Ni4Pt5 (space group I4/mmm, #139) | r²SCAN | interband ε_2 averaged over 800–2500 nm 71
Zn2Sb (space group C2/m, #12) | r²SCAN | spectral extent of optical hyperbolicity 0.00 eV | interband ε_2 averaged over 800–2500 nm 45
MgAu6Zn2 (space group P-3m1, #164) | r²SCAN | plasma energy 7.94 eV | root-mean-square Fermi velocity 12.5 ×10⁵ m/s | resistivity–mean free path product (ρλ) 9.93 ×10⁻¹⁶ Ω m² | lowest plasma frequency ω_p 7.38 eV | plasma frequency along the direction where it is highest 8.20 eV | resistivity–mean free path product along the best axis 9.36 ×10⁻¹⁶ Ω m²
Ca4CuIn3 (space group P4/mmm, #123) | r²SCAN | ε_2 at 3 eV excluding the intraband (Drude) term 7.5 | ε_2 at 5 eV excluding the intraband (Drude) term 4.2
Li4As2O7 (lithium pyroarsenate) (space group P-1, #2) | r²SCAN | density of states effective mass for electrons 0.62 m0 | effective conduction band density of states (300 K) 1.2e+19 cm⁻³ | gap to the next-higher conduction band 1.35 eV | hole mass 6.8 m0 | hole DOS effective mass 7.7 m0 | VB effective density of states at 300 K 5.4e+20 cm⁻³
Ba2AuZnN (space group P2_1/m, #11) | r²SCAN+rVV10 | reflectance at a wavelength of 450 nm 33 % | reflectance at a wavelength of 550 nm 31 % | reflectance at a wavelength of 633 nm 25 % | reflectance at a wavelength of 650 nm 25 %
Yb2CdPb (space group Fm-3m, #225) | r²SCAN | ε_2 at 3 eV excluding the intraband (Drude) term 11 | ε_2 at 5 eV excluding the intraband (Drude) term 3.4
LaThN2I (space group P21/m) | r²SCAN+rVV10 shifted to the HSE06 gap | RI (589 nm, ⊥ bc plane) 2.37 | n_b(589 nm) 2.49 | RI at 589 nm (along c) 2.53
Ba2CuSnS5 (space group Cmc2_1, #36) | r²SCAN+rVV10 | average net Bader charge per Ba atom 1.48 e | average net Bader charge per Cu atom 0.62 e | average net Bader charge per Sn atom 1.65 e | average net Bader charge per S atom -1.05 e
CaRh4In8 (space group I4/mmm, #139) | r²SCAN | main component V_zz of the EFG tensor at Ca 1.90 ×10²¹ V/m² | electric field gradient asymmetry η at the calcium nucleus 0.00 | abs(C_Q) for Ca 1.87 MHz | highest nuclear quadrupole resonance frequency of calcium 0.401 MHz | main component V_zz of the EFG tensor at Rh -2.32 ×10²¹ V/m² | electric field gradient asymmetry η at the rhodium nucleus 0.12
Zn2PtBr8 (space group C2/m, #12) | r²SCAN+rVV10 | average volume per atom 28.6 Å3/atom
Y2Ni2In (space group P4/mbm, #127) | r²SCAN | mean atoms-in-molecules (AIM) basin volume for Y 15.7 Å3 | mean atoms-in-molecules (AIM) basin volume for Ni 20.3 Å3 | mean atoms-in-molecules (AIM) basin volume for In 27.6 Å3